Calculations on a boron-on-silicon substitution in zircon-type HfSiO4 (charge -1, D2d symmetry, local vibrational mode: the highest of 3, in a phonon gap) with HSE06 at r2SCAN's lattice (remark: its lab check passed, but had no case like this) yield a harmonic wavenumber of 836 cm-1.

With RPBE at r2SCAN's lattice, we obtain for the vacancy–nitrogen complex (V_{O}–N_{O}) in bixbyite In2O3 (charge +1, C1 symmetry, local vibrational mode: the only one) (remark: its lab check passed, but had no case like this) a harmonic wavenumber of 674 cm-1.

Calculations on gaseous CoF3 (name: cobalt trifluoride) with ωB97X-D3(BJ) yield a harmonic wavenumber (mode 1 of 6 in ascending order) of 156 cm-1, a harmonic wavenumber (mode 2 of 6 in ascending order) of 160 cm-1, a harmonic wavenumber (mode 3 of 6 in ascending order) of 162 cm-1, a harmonic wavenumber (mode 4 of 6 in ascending order) of 669 cm-1, a harmonic wavenumber (mode 5 of 6 in ascending order) of 741 cm-1 and a harmonic wavenumber (mode 6 of 6 in ascending order) of 742 cm-1.

Calculations on gaseous SiFBr⁺ (doublet, cation of: bromofluorosilylene) with ωB97X-D3(BJ) yield a harmonic wavenumber (mode 1 of 3 in ascending order) of 208 cm-1, a harmonic wavenumber (mode 2 of 3 in ascending order) of 488 cm-1 and a harmonic wavenumber (mode 3 of 3 in ascending order) of 1019 cm-1.

With PBEsol at r2SCAN's lattice, we obtain for the oxygen–nitrogen complex (O_{i}–N_{i}) in 4H-SiC (P63mc) (4H polytype, charge -1, Cs symmetry, local vibrational mode: the 2nd highest of 5) a harmonic wavenumber of 1053 cm-1.

Calculations on the band of the symmetric N-H stretch of hydrogen-bonded NH2 bonded to Si (the higher in wavenumber of 2 such; 2 modes per cell) at the reacting site after the step N-MoF5* + NH3 → N-MoF4(NH2)* + HF (earlier: MoF6 binds at N-H and loses F as HF; one surface proton had also moved) on β-Si3N4(0001) with 6.0 NH2 and 6.0 NH per nm² (1.5 nm² cell) with rev-vdW-DF2 (remark: such values missed their lab check in r2SCAN+rVV10; the product may have lower forms) yield a harmonic wavenumber (intensity-weighted mean) of 3418 cm-1.

Calculations on C on Si's site next to a vacancy of Si in α-quartz SiO2 (P3221) (charge -4, C1 symmetry, local vibrational mode: the 2nd highest of 2) with DFT-r2SCAN (remark: its lab check passed, but had no case like this; the structure may be metastable in r2SCAN; may lie within the host's longitudinal optical band) yield a harmonic wavenumber of 1272 cm-1, a harmonic wavenumber (¹³C in place of ¹²C at the defect's C) of 1250 cm-1 and a harmonic wavenumber (¹⁸O in place of ¹⁶O at an O 1.33 Å from the defect's C) of 1260 cm-1.

With rev-vdW-DF2, we obtain for the band of the Ge-H stretch of GeH2 bonded to two Si (4 modes per cell) at the reacting site before the step H* + H* → H2(g) (with one atom from each of two neighbouring top atoms that aren't dimerised (GeH-H and GeH-H); each site atom also has an outer H) on Si(001)-(2×1) surface covered with adsorbed hydrogen (computational cell 2.4 nm² in area) a harmonic wavenumber (intensity-weighted mean) of 2011 cm-1.

Calculations on the hydrogen–aluminum complex (H_{i}–Al_{Zr}) in ordered Hf0.5Zr0.5O2 (Pc) (polar orthorhombic phase, Hf and Zr in alternate (001) planes, charge -2, C1 symmetry, local vibrational mode: the highest of 3) with DFT-r2SCAN yield a harmonic wavenumber of 1526 cm-1, a harmonic wavenumber (96-site cell, one k-point) of 1500 cm-1 and a harmonic wavenumber (D in place of the defect's H) of 1092 cm-1.

Calculations on the hydrogen–calcium complex (H_{i}–Ca_{Ga}) in gallium nitride (GaN) (charge 0, Cs symmetry, local vibrational mode: the highest of 4, mainly a stretch of N-H) with DFT-r2SCAN yield a harmonic wavenumber of 3417 cm-1, a harmonic wavenumber (D in place of the defect's H) of 2494 cm-1 and a harmonic wavenumber (¹⁵N in place of ¹⁴N at an N 1.02 Å from the defect's H) of 3410 cm-1.

With r2SCAN+rVV10, we obtain for the band of the rock of AsH2 bonded to Ge (mixed with the wag of AsH2 bonded to Ge; one mode per cell) at the reacting site after the step AsH3(g) → AsH2* + H* (at two bonded surface atoms (bare Ge and bare Ge)) on otherwise H-passivated (110) surface of Ge (computational cell 1.4 nm² in area) (remark: the product may have lower forms) a harmonic wavenumber of 610 cm-1 and a harmonic wavenumber with D in place of H of 437 cm-1.

Calculations on the band of the bend of OH bonded to two Hf (the 3rd highest in wavenumber of 5 such; one mode per cell) at the reacting site before the step O-H* + O-HfCl3* → (O)2HfCl2* + HCl (earlier: HfCl4 binds at O-H and loses Cl as HCl) on hydroxylated (-111) face of monoclinic-phase HfO2 with singly coordinated OH at 2.3 nm⁻² and bridging OH at 2.3 nm⁻² (computational cell 1.3 nm² in area) with rev-vdW-DF2 (remark: such values missed their lab check in r2SCAN+rVV10) yield a harmonic wavenumber of 763 cm-1.

With rev-vdW-DF2, we obtain for the band of the wag of SiH2 bonded to Cl and O (mixed with the scissor of SiH2 bonded to Cl and O; bend of OH bonded to two Al; one mode per cell) at the reacting site after the step O-H* + SiH2Cl2 → O-SiH2Cl* + HCl on hydroxylated α-Al2O3(0001) with a bridging OH density of 15.3 nm⁻² (computational cell 1.4 nm² in area) (remark: such values missed their lab check in r2SCAN+rVV10; the product may have lower forms) a harmonic wavenumber of 886 cm-1.

Calculations on gaseous PtO2 (name: platinum dioxide) with ωB97X-D3(BJ) yield a harmonic wavenumber (mode 1 of 4 in ascending order) of 103 cm-1, a harmonic wavenumber (mode 2 of 4 in ascending order) of 103 cm-1, a harmonic wavenumber (mode 3 of 4 in ascending order) of 797 cm-1 and a harmonic wavenumber (mode 4 of 4 in ascending order) of 1072 cm-1.

With rev-vdW-DF2, we obtain for the band of the skeletal bend at N bonded to two C and two Ru (mixed with the skeletal bend at Ru bonded to N and 9 Ru; the 3rd highest in wavenumber of 3 such; one mode per cell) at the reacting site before the step NMe2* + H* → HNMe2 (earlier: HNMe2 dissociates at a bond to H) on adsorbate-free Ru(0001) (computational cell 1.0 nm² in area) (remark: such values missed their lab check in r2SCAN+rVV10) a harmonic wavenumber of 296 cm-1.

With ωB97X-D3(BJ), we obtain for gaseous InF2Br⁺ (doublet, cation of: bromodifluoroindium) a harmonic wavenumber (mode 1 of 6 in ascending order) of 47 cm-1, a harmonic wavenumber (mode 2 of 6 in ascending order) of 125 cm-1, a harmonic wavenumber (mode 3 of 6 in ascending order) of 129 cm-1, a harmonic wavenumber (mode 4 of 6 in ascending order) of 174 cm-1, a harmonic wavenumber (mode 5 of 6 in ascending order) of 640 cm-1 and a harmonic wavenumber (mode 6 of 6 in ascending order) of 740 cm-1.

Calculations on the band of the antisymmetric Si-H stretch of SiH3 bonded to Si (one mode per cell) at the reacting site after the step SiH4(g) → SiH3* + H* (at the two atoms of one dimer (bare Si and bare Si)) on clean Si0.25Ge0.75(001)-2×1 (computational cell 2.5 nm² in area) with DFT-PBEsol (remark: the product may have lower forms) yield a harmonic wavenumber of 2148 cm-1.

With PBEsol at r2SCAN's lattice, we obtain for the hydrogen–boron complex (H_{i}–B_{Be}) in wurtzite BeO (P63mc) (charge -2, C1 symmetry, local vibrational mode: the 3rd highest of 3, a bend or wag of H across its bond to B) a harmonic wavenumber of 1100 cm-1.

Calculations on gaseous TaO2H⁺ (doublet, rearranged, cation of: hydridodioxotantalum) with ωB97X-D3(BJ) yield a harmonic wavenumber (mode 1 of 6 in ascending order) of 269 cm-1, a harmonic wavenumber (mode 2 of 6 in ascending order) of 574 cm-1, a harmonic wavenumber (mode 3 of 6 in ascending order) of 588 cm-1, a harmonic wavenumber (mode 4 of 6 in ascending order) of 834 cm-1, a harmonic wavenumber (mode 5 of 6 in ascending order) of 1102 cm-1 and a harmonic wavenumber (mode 6 of 6 in ascending order) of 3830 cm-1.

Calculations on gaseous VF3 (name: vanadium trifluoride) with ωB97X-D3(BJ) yield a harmonic wavenumber (mode 1 of 6 in ascending order) of 117 cm-1, a harmonic wavenumber (mode 2 of 6 in ascending order) of 146 cm-1, a harmonic wavenumber (mode 3 of 6 in ascending order) of 190 cm-1, a harmonic wavenumber (mode 4 of 6 in ascending order) of 675 cm-1, a harmonic wavenumber (mode 5 of 6 in ascending order) of 679 cm-1 and a harmonic wavenumber (mode 6 of 6 in ascending order) of 786 cm-1.